DFT results

Crystal; Case; Functional; Remark; Log10 of the net rate per site in s⁻¹, ignoring competing reactions (150 °C); Log10 of the net rate per site in s⁻¹, ignoring competing reactions (250 °C); Log10 of the net rate per site in s⁻¹, ignoring competing reactions (350 °C)
OH-terminated amorphous SiO₂ (4.1 OH nm⁻²); "reaction [CH3O3S]* + Mo(CO)6 → [CH3O3S]Mo(CO)5* + CO at a full inhibitor layer of methanesulfonic acid (bound by MeSO3H + OH* → CH3SO3* + H2O; 3.4 per nm²), less one molecule per cell,, A = 1.45 nm², P = 10 Pa"; transition-state theory on r2SCAN+rVV10; "not checked against measurements; one patch of a glass that a learned potential made; the slab has a lower form; with estimated vibrations"; -9.1; -7.3; -6.0